crystal & space group & system & functional & remark & result \\
\hline
B4-type AlN with 25% of its cation sites occupied by B, columnar dopant ordering along the c axis & - & σ = 0, Al36B12N48 cell, uniform +P → layered hexagonal → −P switching & r2SCAN & - & Ps = ΔP/2 along the c axis 145.3 μC cm⁻² \\
Si–H bond cleavage in SiF3-H by F⁻ in aqueous solution & - & associative pathway, 3 additional explicit waters, etchant concentration 1 mol/L & PBE0-D3(BJ)/SMD//B3LYP-D4 & this method missed its lab check & Gibbs free energy of the reactant complex relative to the separated reactants at 25 °C 31.3 kJ/mol; relative Gibbs energy of intermediate 1 (adduct, 25 °C, separated reactants = 0) -27.7 kJ/mol; free energy of the second transition state (formation of the Si–O bond) relative to the isolated reactants at 25 °C -8.3 kJ/mol; relative Gibbs energy of the adduct INT2 (25 °C, separated reactants as zero) -12.4 kJ/mol; Gibbs energy of the third transition state relative to the separated reactants (Si-H breaks and 3 H transfers, 25 °C) 38.5 kJ/mol; Gibbs free energy change from the separated reactants to the product complex at 25 °C -107.7 kJ/mol \\
the gas-phase dissociation ZrFCl → ZrCl + F & - & - & CCSD(T)//ωB97X-D3(BJ) & not checked against measurements; a ground state's spin is unsure & bond strength (BDE, 0 K) 6.95 eV \\
Si-doped polar orthorhombic ZrO2 (Pca2₁) with Si on 6.25% of cation sites & - & (001) film, equibiaxial strain -1%, one SQS realization, cell contents Zr30Si2O64 & PBEsol & not checked against measurements & mean static dielectric constant at fixed strain 27.0; through-thickness static dielectric constant at fixed strain 31.7; average high-frequency dielectric constant ε∞ 5.38; clamped static relative permittivity along a (long axis) 20.4; static dielectric constant along b at fixed strain 28.8; εc at fixed strain (static, polar axis) 31.7 \\
clean (100) surface of TiN & - & full inhibitor layer of (dimethylamino)trimethylsilane (bound by SiMe3(NMe2) → SiC5H14N* + ½ H2), inhibitor coverage 2.2 nm⁻² (molecules), 1.78 nm² cell & r²SCAN+rVV10 & this method missed its lab check on layers' densities and losses; its electronic state is in doubt; this layer may not form & average reaction energy per molecule -0.99 eV; ΔE for re-adding the most weakly bound molecule to the layer -0.99 eV \\
polar orthorhombic (Pca21) Hf0.5Zr0.5O2 with Ga on 3.12% of the cation sites and Ta on 3.12% of the cation sites & - & stress-free, one quasi-random Hf15Zr15GaTaO64 cell & r²SCAN+rVV10 & not checked against measurements & unit-cell edge length a 5.249 Å; b-axis lattice parameter 5.027 Å; unit-cell dimension along the c axis 5.054 Å \\
4H-silicon carbide & - & B in an interstitial position, 4H, q = +1, without phonon-carrier scattering, isotropic average & PBEsol (partly with r²SCAN force constants) + T-matrix and Boltzmann transport & the same calculation in r2SCAN missed its lab check on dopants that give free carriers; the defect's scattering is probably a little low; from a small supercell, whose images affect the defect strongly & concentration of defects at which the phonon thermal conductivity at room temperature falls by 10% 1.1e+19 per cm³; concentration of defects at which the phonon thermal conductivity at room temperature falls by 50% 2.4e+20 per cm³ \\
otherwise H-saturated Si(110) & - & reaction SiH2Cl* + H* → SiH2* + HCl(g) (elimination from an adsorbed fragment; the group's Cl leaves with the other site's H) at two bonded surface atoms (Ge-SiH2Cl and Ge-H), in-plane supercell area 1.25 nm² & RPBE//r²SCAN+rVV10 & not checked against measurements; no saddle was found; the path's product lies well above the lowest & forward reaction barrier, Ea,fwd 2.25 eV \\
gas-phase reaction e + GaFI2 → GaFI + I⁺ + 2e & - & - & r²SCAN-D4//ωB97X-D3(BJ) & not checked against measurements & thermodynamic threshold energy at 0 K 13.18 eV \\
ferroelectric lithium tantalate & - & Ga substitutional on Li, chemical potentials referenced to the elemental phases & HSE06 & not checked against measurements & energy of defect formation with the Fermi level at the gap centre 0.12 eV; stable charge state q at midgap EF 2 e; defect formation energy at the valence band maximum (q = +2) -5.37 eV; defect formation energy at the valence band maximum (q = 0) 4.76 eV \\
reaction AlH2(N(CH3)3)* → AlH(N(CH3)3)* + H* on Al-terminated θ-CuAl2(001) & - & - & rev-vdW-DF2 & this method missed its lab check; the surface itself rearranges & forward barrier Ea,fwd, referenced to the adsorbed reactant 0.53 eV \\
gas-phase reaction HfCpCl3 + SiH3OSiOSiH3 → Hf(SiCl(OSiH3)2)CpCl2 & - & second reactant: a molecular model of a twofold Si, which is a silylene; surface modeled: silica & transition-state theory with Eckart tunneling on r²SCAN-D4//ωB97X-D3(BJ) & not checked against measurements; another of the model's groups binds in the highest saddle, which may lie too low; overstated, as the saddle lies below the reactants & log₁₀ of the second-order rate constant (cm³ molecule⁻¹ s⁻¹) in the infinite-pressure limit at 100 °C -14.1; log₁₀ of the second-order rate constant (cm³ molecule⁻¹ s⁻¹) in the infinite-pressure limit at 200 °C -14.8; log₁₀ of the second-order rate constant (cm³ molecule⁻¹ s⁻¹) in the infinite-pressure limit at 300 °C -15.2; log₁₀ of the second-order rate constant (cm³ molecule⁻¹ s⁻¹) in the infinite-pressure limit at 400 °C -15.5 \\
alpha-GeTe & R3m & interstitial Ag & r²SCAN+rVV10 with HSE06 band edges & a lower state may be missing; spin-orbit coupling matters here, and is left out; less sure for a partly filled d or f shell; this method missed its lab check & charge-state transition level (+/-) referenced to the VBM 0.52 eV; charge-state transition level (+/-) under the CBM 0.20 eV \\
adsorbed SiH2Cl on Si-terminated Mo5Si3(110) & - & - & r²SCAN+rVV10//rev-vdW-DF2 & the same calculation in rev-vdW-DF2 missed its lab check; some starts fell apart, so it may be short-lived & reaction energy to form it from the gases SiH4, HCl and H2 -2.36 eV \\
gaseous RuH⁻ & - & triplet, anion of: ruthenium monohydride & r²SCAN-D4//ωB97X-D3(BJ) & - & electronic energy of the quintet relative to the triplet 0.33 eV \\
CuCl2(001) slab & - & reaction Cu* + 2 Cl* + 2 NH3(g) → Cu vacancy + CuCl2(NH3)2(g) at a top Cu atom (originally bonded to 4 Cl), 1.67 nm² slab cell & HSE06-D3(BJ)//r²SCAN+rVV10 & not checked against measurements; a lower magnetic state may exist; its electronic state is in doubt & overall reaction energy, normalized per atom removed 1.34 eV \\